[r2SCAN+U] tetragonal MnTiGeO₆ [P4₂nm]: magnetization M = 0.33 μB/atom